freestanding (-111)-oriented monoclinic HfO2 (P21/c) thin film with a thickness of 2 cation layers, in-plane lattice constants optimized, areas taken before relaxation, unpassivated by PBEsol on r2SCAN+rVV10 geometries (remark: not checked against measurements) => specific surface energy (mean of both faces) 1.08 J m-2, energy above the bulk monoclinic (P21/c) polymorph 732.7 meV per cation, abs. face-to-face vacuum-level offset 0.00 eV
freestanding (-111)-oriented monoclinic Hf0.5Zr0.5O2 (P21/c) thin film with a thickness of 5 cation layers, alternating Hf/Zr layers, coverage of 1 HCl per 44 Å² surface cell on each side by one-shot HSE06 on r2SCAN+rVV10 orbitals and geometries (remark: not checked against measurements) => specific surface energy (mean of both faces, relative to the crystal and free HCl at 0 K) 0.43 J m-2, E_rel w.r.t. monoclinic P21/c bulk and HCl(g) at 0 K 118.3 meV per cation, ΔE per adsorbed HCl with respect to the clean film (negative when adsorption is favored) -1.787 eV
Pca2_1 ZrO2 (110) slab in vacuum (8 cation layers), polar c axis, 1 O replaced with F (2 F per O) on each face of a 37 Å² surface cell by PBEsol on r2SCAN+rVV10 geometries (remark: not checked against measurements) => specific surface energy (mean of both faces, relative to the crystal and free HF and H2O at 0 K) 0.29 J m-2, formation energy relative to bulk monoclinic P21/c and gas-phase HF and H2O at 0 K 137.6 meV per cation, relative energy of the parent bulk polymorph, referenced to bulk monoclinic P21/c 52.3 meV per cation, reaction energy relative to the bare film per O replaced by 2 F, consuming HF and releasing H2O (negative if favorable) -2.859 eV, abs. face-to-face vacuum-level offset 0.00 eV